With SevenNet-l3i5 (machine-learned potential), we obtain for AlCo2Mo (P4/mmm, no. 123) (fixed TiCo2Al cell) a second-order elastic constant C11 of 306.3 GPa, a second-order elastic constant C12 of 161.0 GPa, a second-order elastic constant C13 of 240.6 GPa, a second-order elastic constant C33 of 239.5 GPa and a second-order elastic constant C44 of 91.42 GPa. With PET-OMat-S (machine-learned potential), we obtain for Ni2CoPd (F-43m, no. 216) (remark: doubtful: the cell is unstable against strain in DFT) a second-order elastic constant C11 of 122.7 GPa, a second-order elastic constant C12 of 201.3 GPa and a second-order elastic constant C44 of 101.6 GPa. Calculations on Sr2K2Si2O7 (P-3, no. 147) with SevenNet-0 (machine-learned potential) yield a second-order elastic constant C11 of 13.79 GPa, a second-order elastic constant C12 of 61.79 GPa, a second-order elastic constant C13 of -2.90 GPa, a second-order elastic constant C33 of 56.69 GPa and a second-order elastic constant C44 of -23.72 GPa. Calculations on GaAlAg2Se4 (I-4, no. 82) with PET-OMAD-S+D3(BJ) (machine-learned potential) yield a second-order elastic constant C11 of 80.63 GPa, a second-order elastic constant C12 of 62.50 GPa, a second-order elastic constant C13 of 57.28 GPa, a second-order elastic constant C33 of 70.90 GPa and a second-order elastic constant C44 of -16.49 GPa.